Calculated properties

| Formula | Symmetry | Case | Functional | Remark | Result |
|---|---|---|---|---|---|
| rhombohedral ZnRhSr₂ | R3m | (112̄0) surface, 4.3 Å film | r²SCAN+D3(BJ) | doubtful | near-Fermi-level density of states (DOS, window half-width ≈ 0.2 eV) 0.721 states/eV per atom |
| Al₂CaTe₄ | - | slab model of the (100) surface, about 12 Å thick (on the ordered crystal's own axes), with S for the outermost Te | HSE12 | - | E_vac − E_CBM 3.29 eV |
| In4Al3As6Sb | Cm | Pb substituting for In (site 1 of 4), 1 in 12 | optB88-vdW | doubtful: it includes the strain energy of another functional's geometry | substitution energy E_sub 1.22 eV |
| RhPt2Al4 | R-3m | (10-11) surface, 10.8 Å film | DFT-HSE06 | - | calculated VBM–CBM gap 0.00 eV |
| monoclinic ordered Hf₀.₆Zr₀.₄S₀.₄Se₁.₆ | Cm | atomically thin sheet, 2 layers | HSEsol+SOC | - | E_vac − E_CBM 5.03 eV |
| cubic Al₅Se₈ | F4̄3m | (001) surface, 10.4 Å film | DFT-r2SCAN | - | mean nearest-neighbour distance 2.446 Å; film thickness measured between the outermost atomic centers 8.316 Å; minimum atomic pair distance r_min 2.368 Å |
| triclinic Sn₂SiGe₃ | P1 | V(Ge)[0] (site 2 of 6), 24-atom cell | DFT-HSE06 | - | calculated E_gap (HOMO-LUMO) 0.000 eV |
| Nb2Au3 | I4/mmm | (110) surface, 8.1 Å film | DFT-PBEsol | - | mean nearest-neighbour distance 2.799 Å; film thickness measured between the outermost atomic centers 6.162 Å; minimum atomic pair distance r_min 2.770 Å |
| MoZn3 | Pm-3m | (111) surface, 8.8 Å film | rev-vdW-DF2 | - | near-Fermi-level density of states (DOS, window half-width ≈ 0.2 eV) 0.646 states/eV per atom |
| γ-MoC | P6̄m2 | - | BLYP | - | near-Fermi-level density of states (DOS, window half-width ≈ 0.4 eV) 0.242 states/eV per atom |
| hexagonal MoSTe | P6̄m2 | Sb(Te), 1 in 8 | HSE06+D3(BJ) | - | calculated E_gap (HOMO-LUMO) 0.000 eV |
| monoclinic ordered Cd₀.₂₅Hg₀.₂₅Zn₀.₅Te | Cm | Al(Hg), 1 in 4 | PET-OMAD-S (machine-learned potential) | - | substitution energy E_sub -0.34 eV |